orthorhombic (Pca2_1) Hf0.5Zr0.5O2(001) ferroelectric capacitor with O-terminated IrO2(100) electrodes at zero bias, 8 cation planes thick, ordered alloy, rutile IrO2 strained to fit the film, abrupt single-domain model, polarization counted from cubic fluorite, with 1/2 O removed for each outermost cation at its top interface, polarized toward the top interface, at the interface that the polarization points away from by r²SCAN+rVV10 (remark: not checked against measurements; an electrode reconstructed; the film became distorted at an interface; the film reconstructed here) -> areal density of contacts from the film's O to the electrode's Ir 7.6 per nm², shortest length of contacts from the film's O to the electrode's Ir 1.87 Å, mean length of contacts from the film's O to the electrode's Ir 1.95 Å, areal density of contacts from the film's Zr to the electrode's O 5.0 per nm², shortest length of contacts from the film's Zr to the electrode's O 2.13 Å, mean length of contacts from the film's Zr to the electrode's O 2.36 Å